| formula | symmetry | system | method | remark | result |
|---|---|---|---|---|---|
| TiSi | Pnma | free-standing 1.45 nm thick (010) film, 8 atomic layers, 300 K, current along [001], by projection on atomic spheres | r²SCAN | - | fraction of the ballistic conductance carried by layer 1 from the top (Ti/Si) 21.7 %; fraction of the ballistic conductance carried by layer 2 from the top (Ti/Si) 9.6 %; fraction of the ballistic conductance carried by layer 3 from the top (Ti/Si) 10.0 %; fraction of the ballistic conductance carried by layer 4 from the top (Ti/Si) 8.7 % |
| OsAl | Pm-3m | free-standing 2.97 nm thick (110) film, 14 atomic layers, 300 K, current along [001], by projection on atomic spheres | r²SCAN | - | fraction of the ballistic conductance carried by layer 1 from the top (Al/Os) 8.7 %; fraction of the ballistic conductance carried by layer 2 from the top (Al/Os) 7.5 %; fraction of the ballistic conductance carried by layer 3 from the top (Al/Os) 6.1 %; fraction of the ballistic conductance carried by layer 4 from the top (Al/Os) 6.8 %; fraction of the ballistic conductance carried by layer 5 from the top (Al/Os) 7.1 %; fraction of the ballistic conductance carried by layer 6 from the top (Al/Os) 6.9 % |
| Co | Fm-3m, #225 | free-standing 1.1 nm thick (110) film, decomposed using atomic-sphere projections, conduction along [1-10] at 300 K, film of 9 atomic planes | GGA-PBEsol | a lower magnetic state may have been missed | fraction of the ballistic conductance carried by layer 1 from the top 11.3 %; fraction of the ballistic conductance carried by layer 2 from the top 10.1 %; fraction of the ballistic conductance carried by layer 3 from the top 12.1 %; fraction of the ballistic conductance carried by layer 4 from the top 10.7 %; fraction of the ballistic conductance carried by layer 5 from the top 11.7 % |
| ZrAl₃ | I4/mmm, #139 | free-standing 2.8 nm thick (001) film, D0_23, 19-layer slab, both surfaces Al-terminated, cut 2.14 Å above the underlying Al/Zr layer, T = 300 K, transport along [010], atomic-sphere projection | r²SCAN | - | fraction of the ballistic conductance carried by layer 1 from the top (Al) 6.9 %; fraction of the ballistic conductance carried by layer 2 from the top (Al) 1.4 %; fraction of the ballistic conductance carried by layer 3 from the top (Zr) 12.5 %; fraction of the ballistic conductance carried by layer 4 from the top (Al) 2.9 %; fraction of the ballistic conductance carried by layer 5 from the top (Zr) 10.5 %; fraction of the ballistic conductance carried by layer 6 from the top (Al) 1.3 % |
| Ir | Fm-3m | free-standing 1.33 nm thick (111) film, 6 atomic layers, 300 K, current along [10-1], by projection on atomic spheres | r²SCAN | - | fraction of the ballistic conductance carried by layer 4 from the top 14.2 %; fraction of the ballistic conductance carried by layer 5 from the top 16.4 %; fraction of the ballistic conductance carried by layer 6 from the top 19.5 % |
| HfSi₂ | Cmcm, #63 | free-standing 1.3 nm diameter [001] nanowire, 30 atoms per unit cell, composition Hf₁₀Si₂₀, T = 300 K, transport along the wire axis, projected onto atomic spheres | r²SCAN | - | ballistic conductance projected onto the under-coordinated atoms, normalised to the total 81.0 % |